With PBE+D3(BJ), we obtain for Bi2Sb2STe2Se3 (Pm) a density of 6.848 g/cm³, a mean distance to the nearest neighbour of 2.849 Å, a lattice constant a of 7.176 Å, a lattice constant b of 4.140 Å, a lattice constant c of 9.967 Å and a β of the conventional cell of 103.8 °.
Calculations on K3RbF2Cl2 (Pm) with PBE yield a density of 2.211 g/cm³, a mean distance to the nearest neighbour of 2.744 Å, a lattice constant a of 6.010 Å, a lattice constant b of 5.959 Å, a lattice constant c of 6.535 Å and a β of the conventional cell of 90.06 °.
With PBE, we obtain for V2CoNiSi8 (C2/m) a density of 4.358 g/cm³, a mean distance to the nearest neighbour of 2.336 Å, a lattice constant a of 14.88 Å, a lattice constant b of 3.641 Å, a lattice constant c of 6.312 Å and a β of the conventional cell of 98.13 °.
Calculations on Al2B2P3N (Fmm2) with PBEsol yield a density of 2.828 g/cm³, a mean distance to the nearest neighbour of 1.864 Å, a lattice constant a of 6.568 Å, a lattice constant b of 6.680 Å, a lattice constant c of 9.770 Å and a mean distance from N to its 4 nearest neighbours of 1.776 Å.
With PBEsol, we obtain for HfTaTi2Ge4Si4 (C222) a density of 7.796 g/cm³, a mean distance to the nearest neighbour of 2.584 Å, a lattice constant a of 8.477 Å, a lattice constant b of 8.717 Å, a lattice constant c of 4.947 Å and a mean distance from Hf to its 10 nearest neighbours of 2.770 Å.
Calculations on Hf3SiO8 (Immm) with r2SCAN yield a density of 8.469 g/cm³, a mean distance to the nearest neighbour of 1.911 Å, a lattice constant a of 6.195 Å, a lattice constant b of 6.582 Å, a lattice constant c of 6.652 Å and a mean distance from Hf to its 6 nearest neighbours of 2.079 Å.
As measured, CsPbCl3 (cubic perovskite, Pm-3m) has a density of 4.168 g/cm³ (323 K, X-ray). Calculations on CsPbCl3 (Amm2) with PBE yield a density of 4.035 g/cm³, a mean distance to the nearest neighbour of 3.036 Å, a lattice constant a of 5.794 Å, a lattice constant b of 11.26 Å, a lattice constant c of 11.26 Å and a mean distance from Cl to its 2 nearest neighbours of 2.893 Å.
Calculations on Al6AsP5 (P31m) with PBE yield a density of 2.546 g/cm³, a mean distance to the nearest neighbour of 2.391 Å, a lattice constant a of 6.777 Å, a lattice constant c of 6.423 Å, a mean distance from P to its 4 nearest neighbours of 2.388 Å and a mean distance from As to its 4 nearest neighbours of 2.464 Å.
Calculations on Al3GaSbAs3 (R3m) with r2SCAN yield a density of 4.229 g/cm³, a mean distance to the nearest neighbour of 2.495 Å, a lattice constant a of 8.207 Å, a lattice constant c of 10.04 Å, a mean distance from Al to its 4 nearest neighbours of 2.512 Å and a mean distance from Ga to its 4 nearest neighbours of 2.517 Å.
As measured, ZrSiO4 (phase not stated) has a density of 4.6 g/cm³ (tetragonal). With PBEsol, we obtain for ZrSiO4 (C2) a density of 3.113 g/cm³, a mean distance to the nearest neighbour of 1.770 Å, a lattice constant a of 9.653 Å, a lattice constant b of 4.176 Å, a lattice constant c of 9.739 Å and a β of the conventional cell of 94.98 °.
Calculations on Ta3Nb2CrN6 (P3) with PBEsol yield a density of 11.00 g/cm³, a mean distance to the nearest neighbour of 2.059 Å, a lattice constant a of 5.140 Å, a lattice constant c of 5.705 Å, a mean distance from Nb to its 3 nearest neighbours of 2.085 Å and a mean distance from Cr to its 3 nearest neighbours of 2.092 Å.
Calculations on PdIn4 (Ccce) with PBE yield a density of 7.631 g/cm³, a mean distance to the nearest neighbour of 2.805 Å, a lattice constant a of 6.385 Å, a lattice constant b of 12.05 Å, a lattice constant c of 6.401 Å and a mean distance from Pd to its 8 nearest neighbours of 2.810 Å.
In experiments on Nb3Ga (Pm-3n), a = 5.17 Å (annealed). Calculations on A15 Nb3Ga (Pm-3n) with PBE yield a density of 8.350 g/cm³, a mean distance to the nearest neighbour of 2.664 Å, a lattice constant a of 5.175 Å and a mean distance from Nb to its 14 nearest neighbours of 3.007 Å.
With PBE, we obtain for LaYAl2O6 (P4/mmm) a density of 5.889 g/cm³, a mean distance to the nearest neighbour of 2.034 Å, a mean distance from La to its 12 nearest neighbours of 2.677 Å and a mean distance from Y to its 12 nearest neighbours of 2.644 Å.
Calculations on In2AlGaO6 (R3) with PBEsol yield a density of 6.440 g/cm³, a mean distance to the nearest neighbour of 1.977 Å, a lattice constant a of 5.236 Å, a lattice constant c of 13.76 Å, a mean distance from Ga to its 6 nearest neighbours of 2.035 Å and a mean distance from Al to its 6 nearest neighbours of 1.949 Å.
With PBE, we obtain for Ta6HgSn (Pm-3) a density of 15.55 g/cm³, a mean distance to the nearest neighbour of 2.731 Å, a lattice constant a of 5.313 Å and a mean distance from Ta to its 14 nearest neighbours of 3.087 Å.
Experiment gives BaMnO3 (P63/mmc) a = 5.669, c = 9.375 Å (β, hexagonal, X-ray diffraction). Experiment gives BaMnO3 (β, hexagonal, P63/mmc) a density of 6.07 g/cm³ (pycnometry). Calculations on 4H-BaMnO3 (P63/mmc) with PBE (remark: not the ground state) yield a density of 6.052 g/cm³, a mean distance to the nearest neighbour of 2.119 Å, a lattice constant a of 5.714 Å, a lattice constant c of 9.327 Å and a mean distance from Ba to its 12 nearest neighbours of 2.891 Å.
Calculations on CuAl5O8 (Pmna) with PBEsol yield a density of 4.185 g/cm³, a mean distance to the nearest neighbour of 1.844 Å, a lattice constant a of 5.700 Å, a lattice constant b of 5.677 Å, a lattice constant c of 8.006 Å and a mean distance from Cu to its 6 nearest neighbours of 2.143 Å.
With PBEsol, we obtain for TeSe3 (Cmmm) a density of 6.328 g/cm³, a mean distance to the nearest neighbour of 2.862 Å, a mean distance from Te to its 6 nearest neighbours of 2.895 Å and a mean distance from Se to its 6 nearest neighbours of 2.877 Å.
Calculations on Lu2TaAsO8 (Cm) with PBEsol yield a density of 8.553 g/cm³, a mean distance to the nearest neighbour of 1.928 Å, a lattice constant a of 14.70 Å, a lattice constant b of 3.728 Å, a lattice constant c of 5.210 Å and a β of the conventional cell of 93.55 °.
With PBE, we obtain for SnSi (Imm2) a density of 4.398 g/cm³, a mean distance to the nearest neighbour of 2.507 Å, a lattice constant a of 4.288 Å, a lattice constant b of 14.00 Å, a lattice constant c of 7.387 Å and a mean distance from Si to its 4 nearest neighbours of 2.550 Å.
In experiments on Li4SiO4 (orthorhombic), the density is 2.39 g/cm³ (299 K). Calculations on Li4SiO4 (Cmcm) with PBEsol yield a density of 2.464 g/cm³, a mean distance to the nearest neighbour of 1.775 Å, a lattice constant a of 7.550 Å, a lattice constant b of 7.284 Å, a lattice constant c of 5.873 Å and a mean distance from Si to its 4 nearest neighbours of 1.653 Å.
Calculations on Ti2Al3Si (Pm) with PBEsol yield a density of 3.725 g/cm³, a mean distance to the nearest neighbour of 2.668 Å, a mean distance from Si to its 8 nearest neighbours of 2.728 Å and a mean distance from Al to its 8 nearest neighbours of 2.721 Å.
Calculations on Rb8SnGeS8 (F-43m) with PBEsol yield a density of 3.234 g/cm³, a mean distance to the nearest neighbour of 2.753 Å, a lattice constant a of 13.24 Å, a mean distance from Ge to its 4 nearest neighbours of 2.253 Å and a mean distance from Sn to its 4 nearest neighbours of 2.405 Å.